Pt on Si's site near the interface of pseudomorphic Si0.75Ge0.25 on Si(001) (1.9 Å into the Si from interface 1, at a site bonded to 4 Si) was studied in HSE06 hybrid DFT (remark: one site in one model; one charge is only metastable), where its ET,vert(-2→-1) − EV(Si0.75Ge0.25) equals 0.82 eV, its Franck-Condon relaxation energy in charge state -1 after the vertical transition from -2 equals 0.16 eV and its offset ΔQ of the potential energy minima in the configuration coordinate diagram, -1/-2 equals 2.6 amu^½ Å. a single silicon vacancy near the boundary between SiO2 and (110) Si0.75Ge0.25 epitaxially strained to Si (8.7 Å into the Si0.75Ge0.25 from interface 1, at a site bonded to 4 Si) was studied in HSE06 hybrid DFT (remark: one site in one model; a nearby site is lower; a lower state of another sort isn't counted; this method missed its lab check; includes rebonding), where its ET,vert(-1→-2) − EV(Si0.75Ge0.25) equals 1.02 eV, its Franck-Condon relaxation energy in charge state -2 after the vertical transition from -1 equals 0.44 eV, its ET,vert(-2→-1) − EV(Si0.75Ge0.25) equals 0.47 eV, its Franck-Condon relaxation energy in charge state -1 after the vertical transition from -2 equals 0.11 eV and its offset ΔQ of the potential energy minima in the configuration coordinate diagram, -1/-2 equals 8.5 amu^½ Å.